Calculated properties

bare W(110) slab, SiH2I2 adsorbed on a full inhibitor layer of butanethiol (bound by BuSH → C4H9* + S* + ½ H2; 2.7 per nm²), 1.48 nm² cell / r2SCAN+rVV10 (remark: not checked against measurements) / adsorption energy for molecular (undissociated) adsorption, negative if favourable: -0.59 eV
low-density amorphous structure of InGaZnO4 at 5.24 grams per cubic centimetre, O atom (bonded to 1 In and 2 Ga; 2.66 Å from the defect) at interstitial H (charge -1; as H on metal; nearest metals Ga at 1.6 Å, In at 2.0 Å, Ga at 2.9 Å, Ga at 3.1 Å and Ga at 3.1 Å) / r²SCAN (remark: such values missed their lab check; a learned potential made the glass; usually not the lowest form at this charge) / ¹⁷O QCC (C_Q): 5.36 MHz / EFG tensor asymmetry: 0.35
otherwise H-covered Si(001)-2×1 with rebonded SB steps, reaction GeH4(g) → GeH3* + H* (dissociative adsorption) at two neighbouring rebonded atoms at a step's foot (bare Si and bare Si), 4.73 nm² cell / r2SCAN+rVV10 / ΔE_ZPE of the intrinsic activation barrier (adsorbed state → TS): -0.04 eV / change in the transition-state energy on including ZPE, versus separated reactants: -0.02 eV / zero-point vibrational energy (ZPVE) correction to the adsorption energy of the reactant before it reacts: 0.01 eV
GaN in P63mc, Sn on Ga's site at the extrinsic stacking fault on (0001), charge +1 / r²SCAN / Bader charge on Sn at the site closest to the fault plane: 2.03 e / nearest-neighbour distance of Sn at the site closest to the fault plane: 2.045 Å / Bader charge of Sn far from the fault: 2.05 e / dNN(Sn) far from the fault: 2.043 Å
reaction Cu(hfac)(vtms)* → Cu(vtms)* + hfac* on Al-terminated θ-CuAl2(001) precovered with 5.5 CH3 per nm², 1.83 nm² cell, hfac: hexafluoroacetylacetonate, vtms: vinyltrimethylsilane, SiC5H12 / harmonic transition-state theory on r2SCAN+rVV10//rev-vdW-DF2 (remark: the same calculation in rev-vdW-DF2 missed its lab check on clean surfaces' barriers; the surface itself rearranges; the layer rearranges into a higher form than its reference, and a lower one may exist; it may split as it lands; may be too fast, as any rise to the separated fragments isn't counted) / log10 kf(200 °C) in s⁻¹: 11.2 / log10 kf(300 °C) in s⁻¹: 11.5 / log10 kf(400 °C) in s⁻¹: 11.8
low-cristobalite SiO2 (101) facet terminated by single silanols at 4.9/nm², Mo atom (in C5MoO5; bonded to 5 C, and to O of the surface) of the adsorbed product of the step Mo(CO)6 → Mo(CO)5* + CO, coverage 0.61 per nm² / r2SCAN on r2SCAN+rVV10 geometries (remark: the product may have lower forms) / initial-state Bader charge of Mo (no core hole): 1.41 e / Bader charge on Mo in the core-hole state, including the charge of the hole: 1.16 e / Bader electron gain ΔN of the adsorbate in response to core ionization (overestimates the transferred charge): 0.09
CO2 at the OH-terminated 4H-SiC(0001) surface, one OH per topmost Si, coverage 1.02 per nm², intact / r2SCAN+rVV10 (remark: an idealized termination) / adsorption-induced deformation energy of the surface: 0.03 eV / deformation energy of the adsorbate: 0.00 eV / interaction energy between the deformed adsorbate and the deformed surface: -0.28 eV / adsorption energy contribution from nonlocal vdW correlation: -0.13 eV / ΔZPE of adsorption: 0.02 eV / highest-frequency harmonic mode of the adsorbate: 2408 1/cm
interstitial nitrogen just below the copper (111) surface, 2.0 N atoms/nm², most stable site up to 2.15 Å deep / RPBE on rescaled rev-vdW-DF2 geometries (remark: the same calculation in rev-vdW-DF2 missed its lab check on pure metals) / nitrogen absorption energy (gas reference: NH3 minus 3/2 H2, negative for exothermic uptake): 2.90 eV / relative energy (on-surface nitrogen taken as zero): 0.39 eV
amorphous InGaZnO_x (In/Ga/Zn molar ratio 4/1/1), O atom (bonded to 3 In and 1 Ga; 3.62 Å from the defect) at interstitial H (charge +1; as a hydroxyl; nearest metals In at 2.7 Å, Ga at 2.7 Å, In at 2.7 Å, In at 2.8 Å and In at 2.9 Å) / r²SCAN (remark: not checked against measurements; a learned potential made the glass; without the cell's charged background, about 0.2 eV higher per unit of positive charge; with the core hole its sign may differ) / initial-state chemical shift of the O 1s binding energy from its mean in the defect-free film: 1.07 eV / change in the atom's initial-state O 1s binding energy on introducing the defect: 0.32 eV
wurtzite ZnO with Al on 8.33% of the cation sites and compensating vacancies on 4.17% of the cation sites, stress-free, one quasi-random Zn42Al4O48 cell / r2SCAN+rVV10 (remark: not checked against measurements) / ε⊥^S (static, E ⊥ c): 8.42 / εzz (static, z ∥ c) at constant strain: 9.46
gaseous CrF2 / ωB97M-V//PBE0-D3(BJ) / ground-state 2S+1: 5
an O vacancy near the interface of monoclinic HfO2(001) on amorphous SiO2, 0.5 Å into the monoclinic HfO2 from interface 2, total charge +1, reaction: H in the O vacancy → the vacancy + H on a nearby anion / HSE (remark: one path at one site in one model; not checked against measurements) / forward energy barrier: 2.49 eV / activation energy of the reverse reaction: 0.44 eV / total-energy change from initial to final state: 2.05 eV
SiFCH3 on the (110) surface of molybdenum / RPBE//rev-vdW-DF2 (remark: the same calculation in rev-vdW-DF2 missed its lab check) / formation energy relative to CH4(g), SiH4(g), HF(g) and H2(g): -1.27 eV
gas-phase dissociative ionization e⁻ + IrCp(C2H4) → Ir(C2H4)⁺ + Cp + 2 e⁻ / CCSD(T)//ωB97X-D3(BJ) (remark: not checked against measurements; a large triples correction) / Eth (thermochemical, 0 K): 11.61 eV
F-doped (10-11)[1-210] symmetric tilt GB in hcp Ru, one solute atom per 0.66 nm² / r²SCAN (remark: not checked against measurements) / ΔE_seg,FS from substitutional bulk Ru, minimum-energy site on either fracture surface, negative if bound: -5.21 eV
monoclinic HfO2 in P21/c, Tc on Hf's site, net spin 1 μB at charge +2 and 2 μB at charge +1 / HSE (remark: the host also self-traps holes; such energies were too low in their lab check) / Eem for hole capture at q = +1 (vertical, if radiative): 0.11 eV / vertical optical transition energy for hole ionization at q = +2: 2.02 eV